Calculated properties

With DFT-HSE06, we obtain for interstitial H near the orthorhombic Hf₀.₅Zr₀.₅O₂(100)/amorphous Al₂O₃ interface (6.5 Å into the orthorhombic Hf0.5Zr0.5O2 from interface 1, bonded to 1 O at charge +1, bonded to 1 Hf + 1 Zr at charge -1) (remark: one site in one model; a metastable level; the H stays a proton, with its electrons on the stack's own atoms; its depth differs with its charge; this method missed its lab check) a transition level above valence band of orthorhombic Hf0.5Zr0.5O2 (+1/0) of 5.36 eV, a transition level below conduction band of orthorhombic Hf0.5Zr0.5O2 (+1/0) of 0.21 eV, a transition level above valence band of amorphous Al2O3 (+1/0) of 5.16 eV, a transition level below conduction band of amorphous Al2O3 (+1/0) of 0.28 eV, a transition level above valence band of orthorhombic Hf0.5Zr0.5O2 (0/-1) of 2.70 eV and a transition level below conduction band of orthorhombic Hf0.5Zr0.5O2 (0/-1) of 2.87 eV.

With DFT-HSE06, we obtain for an O vacancy with 2 N in place of 2 O beside it near the interface of orthorhombic Hf0.5Zr0.5O2(100) on amorphous SiO2 (0.3 Å into the orthorhombic Hf0.5Zr0.5O2 from interface 1) (remark: one site in one model; a metastable level; this method missed its lab check) a transition level above valence band of orthorhombic Hf0.5Zr0.5O2 (-1/-2) of 3.70 eV.